Computed values

## W solute at the hcp Ru (21-31) twin boundary, taking the place of ruthenium atoms, 1.07 solute atoms per square nanometre
DFT (r2SCAN) results
shortest W-Ru distance: 2.48 Å
Bader charge of the W solute: 0.93 e
expansion normal to the boundary, relative to the clean one: 0.02 Å